{"formula": "magnesium germanium nitride", "sg": "R3̄m", "case": "-3% biaxial (101̄0) strain at constant perpendicular cell length", "xc": "GGA-PBEsol", "energy relative to the unstrained cell [meV/atom]": 29.13, "mean in-plane stress, positive in tension [GPa]": -17.54}